Calculated properties

* L12 NbRu3, Gd_Nb, on 1 of 8 sublattice sites: BEEF-vdW (remark: doubtful: it includes the strain energy of another functional's geometry) energy of substitution 1.39 eV
* CaNi3CuB (P6/mmm, no. 191), Co_Cu, on 1 of 6 sublattice sites: r²SCAN energy of substitution 0.75 eV
* aluminum monophosphide (AlP) (P4_2/mnm, no. 136), S_P, on 1 of 32 sublattice sites: r²SCAN (remark: doubtful) energy of substitution 0.41 eV
* TiCu3 (P6_3/mmc, no. 194), Zn_Cu, on 1 of 18 sublattice sites: HSE06 energy of substitution -0.49 eV
* cadmium monosulfide (CdS) (Cm, no. 8), Se_S (site 4 of 6), on 1 of 24 sublattice sites: r2SCAN+D4 energy of substitution 0.27 eV
* Co2Al5 (P6_3/mmc, no. 194), Zn_Co (6-fold site), on 1 of 8 sublattice sites: HSE06 (remark: doubtful: it includes the strain energy of another functional's geometry) energy of substitution 2.57 eV
* Sc2TiGa9 (P4/mmm), Si substituting for Ga (site 4 of 4), 1 in 18: PBEsol energy of substitution 0.41 eV
* HfCo3Al2 (P-3m1), Ga substituting for Co (next to 4 Al and 4 Hf), 1 in 18: r²SCAN (remark: doubtful) energy of substitution 0.93 eV
* Zr3GeO8 (I-42m, no. 121), La_Zr (8-fold site), on 1 of 12 sublattice sites: r2SCAN+SOC energy of substitution 3.41 eV
* Zr2AgSe4 (I4_1/amd, no. 141), Sb_Ag, on 1 of 4 sublattice sites: vdW-DF-C09 (remark: doubtful: it includes the strain energy of another functional's geometry) energy of substitution 1.99 eV
* indium monoantimonide-IV (Cmcm, no. 63), Ru_In (site 1 of 2), on 1 of 12 sublattice sites: r²SCAN (remark: doubtful) energy of substitution 1.52 eV
* TiAl3-type Pd3In (I4/mmm, no. 139), Sc_Pd (site 2 of 2), on 1 of 24 sublattice sites: r²SCAN energy of substitution -1.40 eV